First-principles data

We ran HSE06+D3(BJ) on ReMoS3Te in P3m1 and found that its cell volume per atom is 17.7 Å³ per atom. We ran DFT (PBEsol) on Cs3ClBr2 in P-3m1 and found that its cell volume per atom is 44.7 Å³ per atom. When Sn2PtS6 in P-3m1 is calculated with r2SCAN+rVV10, the cell volume per atom is 21.6 Å³ per atom. Experiment gives Nb2O5 (phase not stated) a density of 4.47 g/cm³. When niobium(V) oxide in C2/m is calculated with DFT (r2SCAN), the a-axis length is 8.340 Å, the b lattice parameter is 6.783 Å, the crystallographic density Dx is 3.631 g cm⁻³, the average nearest-neighbor distance ⟨dNN⟩ is 1.852 Å, the β (conventional cell) is 128.4 degrees and the shortest center-to-vertex distance in the Nb coordination polyhedron is 1.814 Å. When stannite Cu2HgGeS4 (uniaxial [110] strain of -1.5%) is calculated with DFT (PBEsol), the E_strain is 1.184 meV atom⁻¹ and the applied uniaxial stress (σ > 0 for tension) is -1.299 GPa. We ran r2SCAN+D3(BJ) on In2PSb in Cm (remark: doubtful: the gap is so narrow that the bands may be inverted) and found that its conduction-band effective mass is 0.03 mₑ. When Ca2BiTaO6 in R-3 is calculated with DFT (LDA), the theoretical smallest direct gap is 2.280 eV. We ran hybrid DFT (HSE06) on CrSn4 in Im-3m (using the CrAl4 cell parameters) and found that its electronic DOS in a window of about ±0.2 eV centered on the Fermi energy is 0.287 states/eV per atom, its spin polarization ratio near the Fermi energy is 4.09 % and its largest atomic spin magnetic moment is 2.339 Bohr magnetons. When Sr2RhZn in Amm2 is calculated with DFT (LDA), the cell volume per atom is 25.3 Å³ per atom. We ran SevenNet-0 (machine-learned potential) on PtZnAg2 in P-6m2 and found that its wavenumber of the lowest-lying optical phonon at the Brillouin zone centre (negative if imaginary) is 35.99 cm-1. We ran DFT (r2SCAN) on yttrium oxyorthogermanate in Cmc2_1 (remark: without LO-TO splitting) and found that its highest-frequency Γ mode without LO–TO splitting is 840 cm-1. When CaLaAsSe in R3m is calculated with RPA@r2SCAN, the E_form is -1.90 eV/atom. When Sc6O in P-31m is calculated with DFT (r2SCAN) (remark: without LO-TO splitting), the highest-frequency Γ mode without LO–TO splitting is 359 cm-1. When TiSiC2 in P63mc (on the lattice of HfSiC2) is calculated with hybrid DFT (HSE06), the theoretical bandgap is 1.80 eV. When Cu2ZnSiSe2Te2 in C2 is calculated with DFT (LDA) (remark: doubtful: it includes the strain energy of another functional's geometry), the E_form is -0.22 eV/atom. We ran DFT (r2SCAN) on Cd3ZnSTe3 in R3m and found that its mh* (harmonic average over directions) is 0.231 mₑ.